Calculated properties

[rev-vdW-DF2] clean cobalt (0001) surface, ordered monolayer of the carboxylic acid C12H22O2 (R-COOH → RCOO* + ½ H2, R = undec-10-enyl) (remark: this kind of calculation missed its lab check): packing density with the lowest energy per molecule among 3.81, 4.76 and 5.44 = 4.76 molecules/nm²
[PBEsol on HSE06 geometries] zinc blende indium monophosphide, manganese replacing indium, charge -1, spin 5/2, about Td symmetry, nucleus: In with 4 P at 2.55 to 2.56 Å, 8.35 Å from the atom with the most spin, mean of 12 alike: Voronoi atomic spin population ρ = 0.002 electrons